Pd deposited on ZnTe(001) by r2SCAN => interface energy E_int -0.09 J m⁻²